Computed values

Ta3CrAl2C2 [P3m1], neutral V_{Cr}, simulation box of 32 atoms by DFT-PBEsol -> density of states within about 0.4 eV of the Fermi energy 0.385 states/eV per atom
Pd6ZnBi [P4/mmm], neutral Zn_{Bi}, simulation box of 32 atoms by DFT-PBEsol -> density of states within about 0.4 eV of the Fermi energy 0.775 states/eV per atom
Sc2Au2Zn3 [C2/m], neutral Sc_{Zn} (6-fold site), simulation box of 28 atoms by r2SCAN+SOC -> density of states within about 0.4 eV of the Fermi energy 0.484 states/eV per atom
Mg7Sn [I4/mmm] by DFT-r2SCAN -> density of states within about 0.4 eV of the Fermi energy 0.367 states/eV per atom
Hf6Zr2N [Fm-3m], W_{Hf}, 1 out of 24 by r2SCAN+SOC -> density of states within about 0.4 eV of the Fermi energy 1.007 states/eV per atom
La5Ga4Al [P4/mmm], neutral V_{Al}, simulation box of 40 atoms by DFT-PBEsol -> density of states within about 0.4 eV of the Fermi energy 0.743 states/eV per atom
IrCo6Ni5 [Cmmm], neutral Ni_{Co} (next to 4 Co, 2 Ir and 6 Ni), simulation box of 36 atoms by DFT-PBEsol -> density of states within about 0.4 eV of the Fermi energy 1.235 states/eV per atom, spin polarisation near the Fermi level -49.11 %, total spin moment per cell 39.83 Bohr magnetons, highest spin moment of any atom 1.701 Bohr magnetons
Hf2Mn3Ge [R-3m] by TM -> density of states within about 0.4 eV of the Fermi energy 1.010 states/eV per atom, spin polarisation near the Fermi level 32.78 %, highest spin moment of any atom 0.814 Bohr magnetons
Heusler ScCu2Ga [Fm-3m] by HSEsol -> density of states within about 0.4 eV of the Fermi energy 0.250 states/eV per atom
Pd13In3 [Amm2], Cd_{In} (next to 1 In and 11 Pd), 1 out of 6 by DFT-HSE06 -> density of states within about 0.4 eV of the Fermi energy 0.479 states/eV per atom
MoNi2Si2 [P4/mbm] by DFT-r2SCAN -> density of states within about 0.4 eV of the Fermi energy 0.211 states/eV per atom
Sn8Si7C [P1], Bi_{Si} (site 7 of 7), 1 out of 14 by r2SCAN+SOC -> density of states within about 0.4 eV of the Fermi energy 0.167 states/eV per atom